Simulation summary

manganese iridium copper germanide (MnIr4CuGe2) [P4/mmm] by r²SCAN (remark: not the ground state) -> ρ 15.65 g/cc, average distance from each atom to its closest neighbor 2.607 Å, lattice parameter along the a axis 4.272 Å, unit-cell parameter c 6.004 Å, mean bond length between the Ge site and its 8 nearest neighbours 2.611 Å
Ga2Sb2Se3Te3 [P2/m] by r2SCAN+D3(BJ) -> volume per atom 27.2 Å^3/atom
hafnium platinum selenide (Hf2PtSe6) [R-3] by LDA -> electron band mass 0.55 mₑ
Cs2Ru4As3P [Amm2] by LAK -> near-Fermi-level density of states (DOS, window half-width ≈ 0.2 eV) 0.523 states/eV per atom
Fe3Al2 [Fdd2] by OFR2 -> spin polarization P close to the Fermi level -35.20 %, largest atomic spin magnetic moment 2.218 μ_B
Rb2SnBr2I2 [I4/mmm], with the lattice vectors of Rb2GeBr2I2 by r²SCAN -> average distance from each atom to its closest neighbor 3.098 Å, mean bond length between the Sn site and its 6 nearest neighbours 2.882 Å
Cr-Mo-Ru compound CrMoRu6 [P-6m2] by r2SCAN+SOC -> near-Fermi-level density of states (DOS, window half-width ≈ 0.2 eV) 1.043 states/eV per atom
Ta-Zn compound TaZn3 [I4/mmm] by MACE-MPA-0 (machine-learned potential) -> c44 78.35 GPa, Poisson's ratio (Voigt–Reuss–Hill average) 0.296, v_L (polycrystal) 4.769 km/s, v_t (polycrystal) 2.567 km/s, θ_D from the mean sound velocity 343.3 K
In2Al3AsSb4 [R3m] by HISS -> volume per atom 29.8 Å^3/atom
CdSnGeO5 [C2/c] by r²SCAN (remark: doubtful) -> hole conductivity effective mass (directional harmonic mean) 3.709 mₑ
Cu3Ag2Sn [Amm2] by WC -> near-Fermi-level density of states (DOS, window half-width ≈ 0.2 eV) 0.295 states/eV per atom
Cu3AgTiTe4 [I222], -2.4% biaxial strain in the (001) plane, other dimensions held by HSE06 -> calculated smallest valence-to-conduction band gap at the same k-point 1.789 eV